β-Si3N4 (0001) with surface densities of 6.0 nm⁻² for NH2 and 6.0 nm⁻² for NH, F atom (in F4H3MoN2; bonded to Mo; accepting an H bond from N) of the adsorbed product of the step N-MoF5* + N2H4 → N-MoF4(NHNH2)* + HF (earlier: MoF6 binds at N-H and loses F as HF), coverage 0.67 per nm² by r2SCAN on r2SCAN+rVV10 geometries (remark: the product may have lower forms) → Bader charge of F (ground state) -0.69 e, Bader charge of F (with the core hole, counting its charge) 0.01 e, adsorbate's gain of Bader electrons with the core hole (which overstates the charge transfer) 0.35
m-HfO2, (H_i–C_O) defect complex, in its lowest form at each charge by HSE06 (remark: not checked against measurements) → change in formation energy at a hydrostatic volume change of -1.5% (charge +1, Fermi level at the valence band top) 43 meV, change in formation energy at a hydrostatic volume change of +1.5% (charge +1, Fermi level at the valence band top) -47 meV, change in formation energy at -2% biaxial strain in the (001) plane (charge +1, Fermi level at the valence band top) 184 meV, change in formation energy at +2% biaxial strain in the (001) plane (charge +1, Fermi level at the valence band top) -227 meV, change in formation energy at -1% strain under uniaxial stress along [100] (charge +1, Fermi level at the valence band top) 5 meV, change in formation energy at +1% strain under uniaxial stress along [100] (charge +1, Fermi level at the valence band top) -4 meV